DFT results

| formula | symmetry | case | method | remark | result |
|---|---|---|---|---|---|
| polar orthorhombic (Pca21) ZrO2 with Ga on 6.25% of the cation sites and compensating vacancies on 1.56% of the O sites | - | clamped to the polar phase's (111) plane at +3% biaxial strain, in its own lowest orientation, one quasi-random Zr30Ga2O63 cell | r2SCAN+rVV10 | not checked against measurements; the polar phase is strongly distorted; the best-oriented polar phase is strongly distorted | energy difference from the polar Pca2_1 film, E − E_film(Pca2_1) 0.0 meV per formula unit |
| amorphous 10:1:1 indium-gallium-zinc oxide | - | O atom (bonded to 4 In; 3.08 Å from the defect) at interstitial H (charge -1; as H on metal; nearest metals In at 1.8 Å, In at 2.6 Å, In at 2.9 Å, In at 3.0 Å and In at 3.1 Å) | LAK on r2SCAN geometries | such values missed their lab check; a learned potential made the glass; the structure isn't a minimum in HSE06; usually not the lowest form at this charge | oxygen-17 quadrupolar coupling C_Q -2.40 MHz |
| amorphous 5:1:6 indium-gallium-zinc oxide | - | O atom (bonded to 2 In and 2 Zn; 3.75 Å from the defect) at an O vacancy with one H 2.5 Å away (charge -1; as H on metal; the missing O was bonded to 2 In and 2 Zn; the metals nearest to the vacant site are In at 1.6 Å, In at 1.9 Å, In at 2.5 Å, Zn at 2.5 Å and Zn at 2.8 Å) | LAK on r2SCAN geometries | such values missed their lab check; a learned potential made the glass; it may ionize in a larger cell; metals trap two of the electrons, and in HSE06 such forms are almost never as stable as charge +1; includes a lasting rearrangement of the glass | oxygen-17 quadrupolar coupling C_Q 2.80 MHz |
| hexagonal niobium disilicide | P6222 | vanadium on the Nb site, Δμi ≤ 0 and vacancy E_f ≥ 0 as the only bounds on the rich limits, no limits from other compounds | RPBE on r2SCAN geometries | not checked against measurements | solution energy of V under Nb-rich conditions, relative to bulk V 0.46 eV; solution energy of V under Si-rich conditions, relative to bulk V -1.11 eV |
| perovskite CaTiO3 with 1 Bi and 1 K co-substituted on the Ca site in 8 formula units | - | min-energy config. found, stress = 0, SG Pm, axes apc ≤ bpc ≤ cpc | DFT (LDA) | the same calculation in r2SCAN+rVV10 missed its lab check; the perovskite cell's tilts and polarity may come from its cation order; functionals give different space groups; the cell is polar, so this may be a frozen ferroelectric's response | wavenumber of the soft transverse optical phonon polarised along a 45 cm^-1; soft-mode frequency ωs in the b direction 59 cm^-1; c-axis soft-mode frequency 59 cm^-1; relative contribution of the soft mode to the lattice dielectric constant along a 0.31; fraction of the b-axis ionic permittivity due to the soft mode 0.70; relative contribution of the soft mode to the lattice dielectric constant along c 0.11 |
| O-decorated Σ5 (310)[001] symmetric tilt GB in face-centred cubic Ir | - | 1.07 at/nm² of solute | RPBE | the same calculation in r2SCAN missed its lab check | E_seg at the most stable site (reference: most stable site in bulk Ir, negative = bound) -1.41 eV |
| cubic cobalt monosilicide | P213 | P(i) migration, in its equilibrium configuration P kicks out a host Si atom and occupies its site | RPBE on rescaled r2SCAN geometries | not checked against measurements; the barrier for three-dimensional diffusion is at rougher settings; one hop wasn't confirmed by a DFT saddle, so a barrier may be higher; reaching this path from the most stable site may cost more | classical energy barrier to three-dimensional migration (no ZPE) 0.68 eV; ZPE-corrected 3D migration barrier (ZPE from r2SCAN) 0.67 eV |
| reaction of the F⁻ anion with Ti(OH)3–OTi(OH)3 (model compound for TiO2) that cleaves the Ti–O linkage in water | - | 4 additional explicit waters, etchant concentration 1 mol/L, via initial coordination of the entering group to the metal | ωB97M-V/C-PCM//B3LYP-D4 | this method missed its lab check; the change with temperature is unreliable; the metal has fewer neighbors than in many solids, so may react far more easily than its film; the metal may hold too few waters; ωB97M-V's barriers on metals are below measured ones; forms with a further bridge, which can be much lower, were left out | log₁₀(k_TST/s⁻¹) per bond (80 °C, [etchant] = 1 M) 6.8 |